Cs1 Mn1 Sb1 Se3 (space group Cmc2_1) by r2SCAN+rVV10 → volume per atom 30.6 A^3/atom
potassium yttrium uranium sulfide K2Y2US6 (space group C2/m) by r2SCAN+rVV10 shifted to the HSE06 gap → direct-transition absorption onset at α = 1 × 10⁴ cm⁻¹ 2.80 eV, theoretical offset of the absorption onset above the band gap 0.05 eV, direct-transition absorption onset at α = 10 × 10⁴ cm⁻¹ 4.54 eV, direct contribution to the absorption coefficient at 589 nm 0.00 per μm, theoretical maximum power conversion efficiency of a 0.5 μm thick solar cell from direct absorption 3.7 %
Ag1 O6 Sc1 Se2 (space group Pnma) by r2SCAN → heat of formation -1.53 eV atom⁻¹
lithium thallium molybdenum fluoride Li2Tl3MoF9 (space group P-3m1) by r2SCAN+U → volume per atom 14.9 A^3/atom
Zr6Cu5Ga intermetallic (space group Immm) by r2SCAN → partial DOS of Zr 4d states at E_F per eV and Zr atom 1.03, partial DOS of Cu 3d states at E_F per eV and Cu atom 0.16, partial DOS of Ga 4s states at E_F per eV and Ga atom 0.015, partial DOS of Ga 4p states at E_F per eV and Ga atom 0.48
YAg3Sc2Se6 (space group C2/m) by r2SCAN shifted to the HSE06 gap → long-wavelength refractive index 2.82, ε_∞ 7.94, RI at 589 nm 3.14, long-wavelength refractive-index anisotropy 0.108, optical anisotropy Δn (589 nm) 0.200, direct-transition absorption onset at α = 1 × 10⁴ cm⁻¹ 2.58 eV
francium protactinium arsenide FrPaAs2 (space group R-3m) by r2SCAN+rVV10 → energy offset between the first and second valence bands 0.19 eV
praseodymium nickel germanide PrNiGe3 (space group Cmmm) by r2SCAN → mean Bader basin volume V_Bader of Pr 20.1 Å^3, mean Bader basin volume V_Bader of Ni 14.2 Å^3, mean Bader basin volume V_Bader of Ge 20.1 Å^3
francium rubidium scandium fluoride Fr2RbScF6 (space group Fm-3m) by r2SCAN → electron density-of-states effective mass 0.42 m0, N_C (300 K) 6.7e+18 per cm³, energy separation between the two lowest conduction bands 0.62 eV, hole effective mass 34 m0, energy offset between the first and second valence bands 0.00 eV
Na2H2P2O7 (space group Fddd) by HSE06 → theoretical direct band gap 7.28 eV, theoretical band gap in the presence of spin-orbit coupling 7.20 eV
BHSe (space group C2/m) by r2SCAN+SOC → valence-band spin splitting 0.00 meV, k-linear spin-splitting coefficient of the valence band 0.00 eV Å, CB spin splitting 0.00 meV, linear spin-splitting coefficient of the conduction band 0.00 eV Å
Mg2Pd8Ag (space group C2/m) by r2SCAN → bare Drude plasma energy 3.88 eV, lowest unscreened intraband plasma energy over electric-field directions 3.66 eV, plasmonic quality factor −ε_1/ε_2 at 633 nm 0.44, solar absorptance of an opaque sample 35 %, daylight transmittance of a 10 nm film 26 %, energy width ΔE of the hyperbolic window 0.00 eV
Sc4CoRhCu2 intermetallic (space group R-3m) by r2SCAN → density of states at the Fermi energy 0.60 per eV per atom
B1 Ga1 H3 K1 O10 P2 (space group C2/c) by r2SCAN → electron effective mass in a direction tilted 4 degrees from the c axis 0.46 m0, electron m* (∥ b) 0.51 m0, m_n* at 4° to the bc-plane normal 0.71 m0
At6 Cs2 K1 Sc1 (space group Fm-3m) by r2SCAN+rVV10 → n(Cs 5p) per atom summed over filled states 6.0, Cs 5p-band center vs. VBM (occupied states) -8.08 eV, n(K 3p) per atom summed over filled states 6.0, K 3p-band center vs. VBM (occupied states) -13.23 eV, n(Sc 3d) per atom summed over filled states 1.6, Sc 3d-band center vs. VBM (occupied states) -1.81 eV
vanadium zinc gallium carbide V4ZnGaC2 (space group P-6m2) by r2SCAN → bare Drude plasma energy 2.82 eV, lowest unscreened intraband plasma energy over electric-field directions 1.75 eV, lowest plasmon energy 14.34 eV, solar absorptance of an opaque sample 45 %, daylight transmittance of a 10 nm film 21 %, energy width ΔE of the hyperbolic window 0.00 eV
Sr2ZnNpS5 (space group Cmc21) by r2SCAN → absolute local spin moment on Np including SOC 2.75 Bohr magnetons
Na3IBr6 (space group P21/c) by r2SCAN+rVV10 → electric field gradient (EFG) V_zz at iodine nuclei -156 ×10²¹ V/m², EFG asymmetry parameter η at the I site 0.10, I NQCC (absolute value) 2594 MHz, highest nuclear quadrupole resonance frequency of iodine 777 MHz
ordered ZrSe0.5S1.5 (space group C2/m) by r2SCAN+rVV10 shifted to the HSE06 gap → index of refraction for 589 nm light polarized perpendicular to the bc-plane 3.02, n (E ∥ c, λ = 589 nm) 4.12, n_b(589 nm) 4.25
Ga1 Ge1 Te3 (space group Cmc2_1) by r2SCAN+rVV10 → heat of formation -0.15 eV atom⁻¹
HfSiSe (space group P4/nmm) by r2SCAN → mean net atomic charge of Hf from Bader analysis 1.76 e, mean net atomic charge of Si from Bader analysis -0.66 e, mean net atomic charge of Se from Bader analysis -1.10 e
LaSc2Cu6 intermetallic (space group P6/mmm) by r2SCAN → bulk modulus 85 GPa
Hf4IrCu intermetallic (space group P4/mmm) by r2SCAN → absorption cross section per unit volume of a small sphere in water from 400 to 700 nm 14 μm²/μm³, absorption cross section per unit volume of a small sphere in water from 700 to 1350 nm 5.2 μm²/μm³
As1 Ca1 I1 Sr1 (space group R3m) by r2SCAN+rVV10 → electron density-of-states effective mass 1.1 m0, N_C (300 K) 2.8e+19 per cm³, energy separation between the two lowest conduction bands 1.38 eV, hole effective mass 2.1 m0, density of states effective mass of holes 3.0 m0, effective DOS N_v (T = 300 K) 1.3e+20 per cm³